DFT results

1. monoclinic InSc3AlN5 (Cm): DFT (r2SCAN) electron effective mass m* 0.51 m₀
2. monoclinic InSc2AlN4 (P2/m): DFT-PBEsol electron effective mass m* 0.48 m₀
3. orthorhombic HgZn3Te4 (Amm2), -3% uniaxial strain parallel to [010]: DFT (LDA) electron effective mass m* 0.06 m₀
4. rhombohedral lead metagermanate (R32): DFT-PBE electron effective mass m* 0.58 m₀
5. tetragonal InAgTi2O6 (I-42m): DFT-PBE electron effective mass m* 0.38 m₀
6. rhombohedral CdBe3SSe3 (R3m): DFT (LDA) electron effective mass m* 0.69 m₀
7. monoclinic GaAl4BN6 (Cm), under 6 GPa: PBE+D3 electron effective mass m* 0.37 m₀
8. monoclinic TaVO5 (Pm): DFT-PBE (remark: doubtful) electron effective mass m* 1.02 m₀
9. rhombohedral InGaAl2O6 (R3): WC electron effective mass m* 0.29 m₀
10. trigonal ScAlN2 (P3m1), cell parameters taken from InAlN2: DFT-PBEsol (remark: doubtful) electron effective mass m* 1.43 m₀
11. tetragonal In3P2As (I-4m2): DFT (LDA) (remark: doubtful: the gap is so narrow that the bands may be inverted) electron effective mass m* 0.02 m₀
12. tetragonal InGaAl2N4 (P-42m), +0.8% uniaxial strain parallel to [001]: DFT-PBEsol electron effective mass m* 0.21 m₀
13. Tl2Ga2SeTe3 (Fmm2): DFT-PBE electron effective mass m* 0.48 m₀
14. orthorhombic Sn2ZrSiO6 (Amm2), cell parameters taken from Ge2ZrSiO6: r²SCAN+rVV10 electron effective mass m* 0.39 m₀
15. cubic perovskite GeTiO3: DFT (LDA) (remark: doubtful) electron effective mass m* 0.58 m₀
16. ZnSiN2 (P3m1): DFT (r2SCAN) electron effective mass m* 0.22 m₀
17. rhombohedral zinc carbonate (R-3c), cell parameters taken from CdCO3: GLLB-SC electron effective mass m* 0.60 m₀
18. GeSnS2Se2, isolated sheet: DFT-PBEsol (remark: doubtful) electron effective mass m* 0.34 m₀
19. Sr2TiPbO6 (P4/mmm): DFT (LDA) electron effective mass m* 0.21 m₀
20. brookite titanium dioxide (Pbca): PBE+U electron effective mass m* 1.51 m₀ [experimental value: TiO2 (anatase, I41/amd): electron mass = 1 m_e (smallest effective mass, slightly oxygen-deficient)]
21. LiBiBr4, isolated sheet, biaxial strain ε_∥ = +0.5%: DFT-PBE electron effective mass m* 0.44 m₀
22. monoclinic Ge4SSe2Te (Pm): rev-vdW-DF2 electron effective mass m* 0.28 m₀
23. monoclinic ZrSnS4 (Pc): DFT-PBEsol (remark: doubtful: the gap is so narrow that the bands may be inverted) electron effective mass m* 0.57 m₀
24. monoclinic Ge6SeTe5 (Cm), +1% (001) biaxial strain: SCAN electron effective mass m* 0.22 m₀